r²SCAN on HSE06 geometries predicts that Fe on Ga's site next to Li on Ga's site in wurtzite GaN in P63mc (charge -1, spin 3, about Cs symmetry, nucleus: Fe with 4 N at 1.88 to 2.00 Å, part of the defect and with the most spin) (remark: transition-metal guests' couplings missed their lab check; a state with opposed spins is lower; not HSE06's ground state; the orbital term is left out, and may be large) has a ⁵⁷Fe Fermi contact coupling of -8.41 MHz and a ⁵⁷Fe dipolar hyperfine parameter A_dip (A∥ = A_iso + 2A_dip) of -0.15 MHz.